First-principles data

crystal; system; functional; remark; log10 of the site-normalized net reaction rate in s⁻¹ at 150 °C, with competing channels neglected; log10 of the site-normalized net reaction rate in s⁻¹ at 250 °C, with competing channels neglected; log10 of the site-normalized net reaction rate in s⁻¹ at 350 °C, with competing channels neglected; log10 of the site-normalized net reaction rate in s⁻¹ at 450 °C, with competing channels neglected
amorphous HfO₂ surface with an OH density of 6.7 nm⁻²; reaction O-H* + MoOF4 → O-MoOF3* + HF, 1.19 nm² periodic slab, gas held at 10 Pa; transition-state theory on optB88-vdW//r²SCAN+rVV10; "r2SCAN+rVV10 missed its lab check on sticking probabilities; includes a rearrangement of the surface; one patch of a glass that a learned potential made; the adsorbed molecule has a nearly broken bond; the products lie above the transition state; the saddle covers only part of the step"; -0.6; 2.8; 4.1; 4.2